Calculated properties

In3Ga5Al2P6As4 (C2) by r2SCAN+D3(BJ) (remark: doubtful: it includes the strain energy of another functional's geometry) -> formation energy referenced to the I-4m2 phases of In4AlP3As2 and Ga4AlP3As2 16.11 meV atom⁻¹